Calculated properties

When Ca2CuGe2 [C2/m] is calculated with DFT (r2SCAN), the unit cell dimension a is 10.57 Å, the length of lattice vector b is 4.352 Å, the cell length c is 10.55 Å, the D$_{calc}$ is 4.514 g cm⁻³, the mean nearest-neighbor separation is 2.733 Å and the angle between the a and c axes of the conventional cell is 118.8 °.
When MgIr$_2$Ga$_2$ [No. 127] (under an applied pressure of 6 GPa) is calculated with DFT (r2SCAN), the unit cell dimension a is 7.154 Å, the cell length c is 2.858 Å, the D$_{calc}$ is 12.45 g cm⁻³, the mean nearest-neighbor separation is 2.555 Å, the shortest Mg–neighbor distance in the first coordination shell is 2.785 Å and the maximum distance from Mg to its first-shell neighbors is 3.036 Å.